Simulation summary

the gas-phase reaction V(CF3)4 → V(CF3)3 + CF3; a collision-limit estimate on ωB97M-V//PBE0-D3(BJ) (remark: not checked against measurements; the functionals disagree widely; a species has a lower, rearranged form); upper bound on log10(k∞/s⁻¹) at 200 °C -3.1; upper bound on log10(k∞/s⁻¹) at 300 °C 1.0; upper bound on log10(k∞/s⁻¹) at 400 °C 3.9
the gas-phase reaction GaMe2(iPr-amd) → GaMe2 + iPr-amd, iPr-amd: N,N'-diisopropylacetamidinato; a collision-limit estimate on r2SCAN-D4//PBE0-D3(BJ) (remark: not checked against measurements); upper bound on log10(k∞/s⁻¹) at 200 °C -23.2; upper bound on log10(k∞/s⁻¹) at 300 °C -15.6; upper bound on log10(k∞/s⁻¹) at 400 °C -10.3
gas-phase reaction Mo(CO)5(N2) → Mo(CO)4(N2) + CO; a collision-limit estimate on PBE0-D3(BJ) (remark: not checked against measurements); upper bound on log10(k∞/s⁻¹) at 200 °C 0.3; upper bound on log10(k∞/s⁻¹) at 300 °C 3.5; upper bound on log10(k∞/s⁻¹) at 400 °C 5.7
gas-phase reaction [NbBr5]2 → 2 NbBr5; a collision-limit estimate on ωB97M-V//PBE0-D3(BJ) (remark: not checked against measurements; at the collision or kT/h limit); upper bound on log10(k∞/s⁻¹) at 200 °C 13.0
the gas-phase reaction TiF4(NH3) → TiF4 + NH3; a collision-limit estimate on CCSD(T)//PBE0-D3(BJ) (remark: not checked against measurements); upper bound on log10(k∞/s⁻¹) at 200 °C 8.1; upper bound on log10(k∞/s⁻¹) at 300 °C 9.6; upper bound on log10(k∞/s⁻¹) at 400 °C 10.6
gas-phase reaction Hf(NMe2)3(OPh) → Hf(NMe2)3 + OPh; a collision-limit estimate on ωB97M(2)//PBE0-D3(BJ) (remark: not checked against measurements); upper bound on log10(k∞/s⁻¹) at 200 °C -31.1; upper bound on log10(k∞/s⁻¹) at 300 °C -22.3; upper bound on log10(k∞/s⁻¹) at 400 °C -16.1
the gas-phase reaction TaF4(OH) → TaF4 + OH; a collision-limit estimate on ωB97M-V//PBE0-D3(BJ) (remark: not checked against measurements); upper bound on log10(k∞/s⁻¹) at 200 °C -34.8; upper bound on log10(k∞/s⁻¹) at 300 °C -25.7; upper bound on log10(k∞/s⁻¹) at 400 °C -19.2
gas-phase reaction Ge(iPr-amd)2 → Ge(iPr-amd) + iPr-amd, iPr-amd: N,N'-diisopropylacetamidinato; a collision-limit estimate on ωB97M-V//PBE0-D3(BJ) (remark: not checked against measurements); upper bound on log10(k∞/s⁻¹) at 200 °C -10.3; upper bound on log10(k∞/s⁻¹) at 300 °C -4.6; upper bound on log10(k∞/s⁻¹) at 400 °C -0.6
gas-phase reaction GeCl2(NHMe2) → GeCl2 + HNMe2; a collision-limit estimate on PBE0-D3(BJ) (remark: not checked against measurements); upper bound on log10(k∞/s⁻¹) at 200 °C 6.1; upper bound on log10(k∞/s⁻¹) at 300 °C 8.2; upper bound on log10(k∞/s⁻¹) at 400 °C 9.7
gas-phase reaction Cr(CO)5(PF3) → Cr(CO)5 + PF3; a collision-limit estimate on ωB97M-V//PBE0-D3(BJ) (remark: not checked against measurements); upper bound on log10(k∞/s⁻¹) at 200 °C 0.6; upper bound on log10(k∞/s⁻¹) at 300 °C 3.8; upper bound on log10(k∞/s⁻¹) at 400 °C 5.9
the gas-phase reaction P(SiH3)3 → P(SiH3)2 + SiH3; a collision-limit estimate on CCSD(T)//PBE0-D3(BJ) (remark: not checked against measurements); upper bound on log10(k∞/s⁻¹) at 200 °C -15.0; upper bound on log10(k∞/s⁻¹) at 300 °C -9.1; upper bound on log10(k∞/s⁻¹) at 400 °C -5.0
gas-phase reaction RhBr2 → RhBr + Br; a collision-limit estimate on r2SCAN-D4//PBE0-D3(BJ) (remark: not checked against measurements; spin-orbit coupling is treated only roughly; the program warned about an electronic state); upper bound on log10(k∞/s⁻¹) at 200 °C -15.0; upper bound on log10(k∞/s⁻¹) at 300 °C -9.5; upper bound on log10(k∞/s⁻¹) at 400 °C -5.6
the gas-phase reaction HfMe(OMe)3 → HfMe(OMe)2 + OMe; a collision-limit estimate on CCSD(T)//PBE0-D3(BJ) (remark: not checked against measurements); upper bound on log10(k∞/s⁻¹) at 200 °C -38.2; upper bound on log10(k∞/s⁻¹) at 300 °C -28.1; upper bound on log10(k∞/s⁻¹) at 400 °C -20.9
gas-phase reaction ReEt(CO)5 → ReEt(CO)4 + CO; a collision-limit estimate on r2SCAN-D4//PBE0-D3(BJ) (remark: not checked against measurements); upper bound on log10(k∞/s⁻¹) at 200 °C 2.5; upper bound on log10(k∞/s⁻¹) at 300 °C 5.1; upper bound on log10(k∞/s⁻¹) at 400 °C 6.9
gas-phase reaction ScF2 → ScF + F; a collision-limit estimate on ωB97M-V//PBE0-D3(BJ) (remark: not checked against measurements; spin-contaminated; a ground state's spin is unsure); upper bound on log10(k∞/s⁻¹) at 200 °C -52.8; upper bound on log10(k∞/s⁻¹) at 300 °C -40.9; upper bound on log10(k∞/s⁻¹) at 400 °C -32.5
gas-phase reaction [La(OtBu)3]2 → 2 La(OtBu)3; a collision-limit estimate on PBE0-D3(BJ) (remark: not checked against measurements); upper bound on log10(k∞/s⁻¹) at 200 °C -5.5; upper bound on log10(k∞/s⁻¹) at 300 °C -1.0; upper bound on log10(k∞/s⁻¹) at 400 °C 2.2
gas-phase reaction SnMe3F → SnMe2F + Me; a collision-limit estimate on ωB97M-V//PBE0-D3(BJ) (remark: not checked against measurements); upper bound on log10(k∞/s⁻¹) at 200 °C -13.7; upper bound on log10(k∞/s⁻¹) at 300 °C -8.0; upper bound on log10(k∞/s⁻¹) at 400 °C -4.1
gas-phase reaction NHCl2 → NHCl + Cl; a collision-limit estimate on ωB97M-V//PBE0-D3(BJ) (remark: not checked against measurements); upper bound on log10(k∞/s⁻¹) at 200 °C -5.4; upper bound on log10(k∞/s⁻¹) at 300 °C -1.5; upper bound on log10(k∞/s⁻¹) at 400 °C 1.2
gas-phase reaction ZrF3(OH) → ZrF3 + OH; a collision-limit estimate on r2SCAN-D4//PBE0-D3(BJ) (remark: not checked against measurements); upper bound on log10(k∞/s⁻¹) at 200 °C -40.7; upper bound on log10(k∞/s⁻¹) at 300 °C -30.7; upper bound on log10(k∞/s⁻¹) at 400 °C -23.6
gas-phase reaction TeMe(SiH3) → TeMe + SiH3; a collision-limit estimate on ωB97M-V//PBE0-D3(BJ) (remark: not checked against measurements; spin-orbit coupling is treated only roughly); upper bound on log10(k∞/s⁻¹) at 200 °C -10.5; upper bound on log10(k∞/s⁻¹) at 300 °C -5.7; upper bound on log10(k∞/s⁻¹) at 400 °C -2.2
gas-phase reaction SiMe(NH2)3 → Si(NH2)3 + Me; a collision-limit estimate on ωB97M-V//PBE0-D3(BJ) (remark: not checked against measurements); upper bound on log10(k∞/s⁻¹) at 200 °C -25.6; upper bound on log10(k∞/s⁻¹) at 300 °C -17.9; upper bound on log10(k∞/s⁻¹) at 400 °C -12.5
gas-phase reaction ZnMe(SiCl3) → ZnMe + SiCl3; a collision-limit estimate on PBE0-D3(BJ) (remark: not checked against measurements); upper bound on log10(k∞/s⁻¹) at 200 °C -13.3; upper bound on log10(k∞/s⁻¹) at 300 °C -7.8; upper bound on log10(k∞/s⁻¹) at 400 °C -3.9
the gas-phase reaction Ta(NEt2)5 → Ta(NEt2)4 + NEt2; a collision-limit estimate on ωB97M(2)//PBE0-D3(BJ) (remark: not checked against measurements); upper bound on log10(k∞/s⁻¹) at 200 °C -7.6; upper bound on log10(k∞/s⁻¹) at 300 °C -2.5; upper bound on log10(k∞/s⁻¹) at 400 °C 1.1
gas-phase reaction Ca(OH)2 → Ca(OH) + OH; a collision-limit estimate on ωB97M(2)//PBE0-D3(BJ) (remark: not checked against measurements); upper bound on log10(k∞/s⁻¹) at 200 °C -31.9; upper bound on log10(k∞/s⁻¹) at 300 °C -23.3; upper bound on log10(k∞/s⁻¹) at 400 °C -17.2